## SnGeO₃ in No. 148, evaluated at temperature T = 300 K
r2SCAN+rVV10 results
Λ_median of heat-carrying phonons: 200 nm
median velocity of the phonons responsible for heat conduction: 3.2 km s⁻¹
median relaxation time of heat-carrying phonons: 57 ps